According to r2SCAN+rVV10, a free-standing (001) slab of polar orthorhombic (Pca21) Hf<sub>0.5</sub>Zr<sub>0.5</sub>O<sub>2</sub> with 2 cation layers (polar axis: c, ordering: alternate Hf and Zr planes, cell area: 26 Å², adsorbed per face: 2 H<sub>2</sub>O/cell, positive-to-negative face transfer: 1 H⁺/cell) (remark: not checked against measurements; sensitive to the arrangement of H; the k-mesh can miss a band edge) has an electron affinity E<sub>vac</sub> − E<sub>C</sub> (bulk E<sub>C</sub>, surface with positive bound polarization charge) of 1.48 eV and an electron affinity from the bulk CBM at the negative polar surface of 1.65 eV. According to HSE06 on r2SCAN+rVV10 geometries, a free-standing (100) slab of polar orthorhombic (Pca21) HfO<sub>2</sub> with 8 cation layers (P ∥ c, 2 H<sub>2</sub>O(ads) per face, 25 Å² cell) (remark: not checked against measurements; sensitive to the arrangement of H; the k-mesh can miss a band edge) has a χ (bulk CBM, two-surface average) of 0.83 eV. At the one-shot HSE06 on r2SCAN+rVV10 orbitals and geometries level, a free-standing (101) slab of monoclinic (P21/c) ZrO<sub>2</sub> with 3 cation layers (pristine surface) (remark: not checked against measurements; it may have no barrier to the lower form; only metastable; the k-mesh can miss a band edge) shows a χ (bulk CBM, two-surface average) of 3.00 eV.